| formula | space group | theory | result |
|---|---|---|---|
| monoclinic Sr2AgSbO6 | P21/c | DFT (r2SCAN) | nearest-neighbour bond length d(Sb–O) 1.94 Å; nearest-neighbour bond length d(Ag–O) 2.00 Å; nearest-neighbour bond length d(Sr–O) 2.44 Å |
| rhombohedral YAg(SeO4)2 | R-3 | DFT (r2SCAN) | conduction-band density-of-states effective mass 0.49 mₑ; conduction-band effective DOS at room temperature 8.7e+18 per cm³; energy difference between the first and second conduction bands 2.14 eV; hole mass 5.5 mₑ; hole DOS effective mass 13 mₑ; effective density of states in the valence band at room temperature 1.2e+21 per cm³ |
| orthorhombic FePdPt2O6 | Cmmm | r2SCAN+U | electron m* (∥ c) 1.8 mₑ; electron effective mass along the a axis 2.8 mₑ; electron mass parallel to the b-axis 4.6 mₑ |
| tetragonal Ca2As | I4/mmm | r2SCAN+rVV10 | stiffness coefficient c11 78.5 GPa; stiffness coefficient c12 12.1 GPa; stiffness coefficient c13 21.7 GPa; stiffness coefficient c33 123 GPa; stiffness coefficient c44 33.5 GPa; stiffness coefficient c66 36.8 GPa |
| monoclinic CoRuAs4 | P2/m | DFT (r2SCAN) | Pugh ratio (K/G) 1.35; longitudinal wave velocity 6.13 km s⁻¹; shear wave velocity 3.75 km s⁻¹; average acoustic velocity 4.14 km s⁻¹; θD 488 K; κph,min 1.2 W/m·K |
| rhombohedral Li3LaPo3 | R-3 | r2SCAN+rVV10 | nearest-neighbour bond length d(Li–Po) 2.86 Å; nearest-neighbour bond length d(La–Po) 3.29 Å |
| orthorhombic PtAu2In6 | Immm | DFT (r2SCAN) | 5d-projected electron count per Pt site in the occupied bands 9.0; normalized first moment of the occupied Pt 5d projected density of states about EF -3.60 eV; 5d-projected electron count per Au site in the occupied bands 9.5; normalized first moment of the occupied Au 5d projected density of states about EF -5.37 eV; 5s-projected electron count per In site in the occupied bands 1.2; normalized first moment of the occupied In 5s projected density of states about EF -5.77 eV |
| tetragonal Ca2Rh3PtSn4 | P-4m2 | DFT (r2SCAN) | average Bader charge of Ca 1.45 e; average Bader charge of Rh -1.02 e; average Bader charge of Pt -1.08 e; average Bader charge of Sn 0.31 e |